Cs2RbMnO4 (Imm2), (100) surface, 9.4 Å film | HISS | net magnetic moment μ 0.25 Bohr magnetons per atom